Computed values

Calculations on Fr2VI6 in R-3m with r²SCAN+U+rVV10 yield a density of states at the Fermi level of 1.20 per eV per atom.